Calculated properties

formula & symmetry & functional & magnetic moment [Bohr magnetons per atom] \\
\hline
tetragonal LiLaSi & P4/nmm, no. 129 & optB86b-vdW & 0.00 \\